When Pd5Ni7 in Cmmm is calculated with PET-OMat-S (machine-learned potential), the formation energy is 0.0 eV per atom.
When La4SbSe2S in Imma is calculated with r²SCAN, the formation energy is -2.1 eV per atom.
We ran MS-PBEl on a two-dimensional crystal of Sn3S4Se2 in R3 (1L) (remark: doubtful: it includes the strain energy of another functional's geometry) and found that its formation energy is -0.3 eV per atom.
When tetragonal double perovskite Cs2AgAuCl6 is calculated with PBEsol, the formation energy is -1.2 eV per atom.